Simulation summary

Compound, Symmetry, Case, Method, Remark, Result
LaAsP, P2₁/c, "point defect Ge_As, 12.5% Ge doping", DFT (LDA), -, calculated energy of the lowest unoccupied state relative to the highest occupied state 0.000 eV
Mo₃Ti₃Ge₂Si, P6̄2m, -, DFT-PBEsol, -, formation energy from the elements -0.57 eV atom⁻¹
W2N3, Cm, "neutral W interstitial, 30-atom cell", DFT-r2SCAN, -, maximum host-atom displacement 0.173 Å
AgMgF₄, P2₁/c, "(001) surface plane, thickness t = 10.8 Å", SevenNet-0 (machine-learned potential), -, surface formation energy 0.39 J m-2
Y3Pd2Cd4, C2/m, -, PET-OMAD-S (machine-learned potential), doubtful: it relaxed to a cell whose proportions differ from the given one's by over 8%, cell volume per atom 22.0 Å³ per atom
ZnZrHfMg, P4mm, -, DFT-PBEsol, -, lowest optical phonon frequency at Γ (imaginary shown as negative) 90.50 1/cm
SnSc₄N₂S, P6̄m2, -, DFT-PBEsol, -, density of states within about 0.4 eV of the Fermi energy 0.341 states/eV per atom
WIr, -, "(110) film, about 8 Å thick ({100} on the underlying cubic axes), with Co for the outermost Ir", mBEEF, doubtful, work function 4.19 eV